Calculated properties

[r2SCAN+rVV10 with HSE06 band edges] Ag2O3 (110)/InSe (0001) [P63/mmc] heterointerface: Ev(Ag2O3) - Ev(InSe) = -0.38 eV, Ec(Ag2O3) - Ec(InSe) = 0.20 eV
[r2SCAN with HSE06 band edges] a-Al2O3/Pb3Ru interface (remark: a learned potential made the glass; doubtful): p-type SBH = 4.25 eV
[DFT (r2SCAN)] AlSb (110) with a Rh overlayer: interfacial energy per unit area (γ_int) = -1.02 J/m2
[r2SCAN+rVV10 with HSE06 band edges] P4mm PbTiO3(100) on I4mm BaSrTi2O6(110) [perovskite (100)]: Ev(PbTiO3) - Ev(BaSrTi2O6) = 0.80 eV, Ec(PbTiO3) - Ec(BaSrTi2O6) = 0.36 eV
[r2SCAN with HSE06 band edges] YGa on InAlAs2(001) (remark: this method failed its lab check): n-type SBH = 0.34 eV, p-type SBH = 1.02 eV
[r2SCAN with HSE06 band edges] Ge (111) with a Ti3Ir overlayer (remark: this method failed its lab check): n-type SBH = 0.35 eV, p-type SBH = 0.30 eV
[r2SCAN+rVV10] CoSi2 (110) grown on rhombohedral LaAlO3 (11-20): d_min (film–substrate) = 1.71 angstrom, potential step due to the interface dipole = 1.64 eV
[DFT (r2SCAN)] ScSb on ZnO(0001): interfacial energy per unit area (γ_int) = -2.93 J/m2